Crystal & Symmetry & System & Functional & Strain component in the direction normal to (110) [%] \\
\hline
anatase-type ZrO$_{2}$ & - & (110) in-plane biaxial strain of +2.4% & r2SCAN & -3.065 \\
Ba2SrLa3Ca6 & I4mm & +3% biaxial strain in the (110) plane & r2SCAN & -2.774 \\
TaRu$_{5}$Si$_{4}$ & P4/mmm, tetragonal & (110) in-plane biaxial strain of +1.5% & r2SCAN & -1.570 \\
B2NP & P-4m2 & +1.5% biaxial strain in the (110) plane & r2SCAN & -0.634 \\
ZrIr$_{2}$Zn & P4/mmm, tetragonal & (110) in-plane biaxial strain of -1.5% & r2SCAN & 1.260 \\
Be$_{2}$SnSiAs$_{4}$ & I$\bar{4}$, tetragonal & (110) in-plane biaxial strain of -0.8% & HSE06 & 0.376 \\
PdNiGe & P4/nmm, tetragonal & (110) in-plane biaxial strain of -0.75% & r2SCAN & 0.678 \\
TaNi$_{6}$Sn & P4/mmm, tetragonal & (110) in-plane biaxial strain of +2% & r2SCAN & -1.333 \\
RaAuSeF & P4/nmm, tetragonal & (110) in-plane biaxial strain of -1.5% & HSE06 & 2.017 \\
YAg$_{2}$Zn$_{2}$ & I4/mmm, tetragonal & (110) in-plane biaxial strain of -1.2% & r2SCAN & 1.035 \\
tetragonal SrHfO3 & I4/mcm & -0.75% biaxial strain in the (110) plane & r2SCAN & 0.402 \\
chalcopyrite LiInTe$_{2}$ & - & (110) in-plane biaxial strain of +2.4% & r2SCAN & -1.820 \\
CaMg$_{2}$H$_{6}$ & P4/mmm, tetragonal & (110) in-plane biaxial strain of +1.6% & r2SCAN & -0.808 \\
NaCuC$_{2}$ & P4/mmm, tetragonal & (110) in-plane biaxial strain of +2% & r2SCAN & -0.687 \\
Sr$_{2}$AlO$_{3}$H & I4mm, tetragonal & (110) in-plane biaxial strain of -3% & r2SCAN & 1.062 \\
BaAg$_{2}$Si$_{2}$ & I4/mmm, tetragonal & (110) in-plane biaxial strain of -2% & r2SCAN & 1.843 \\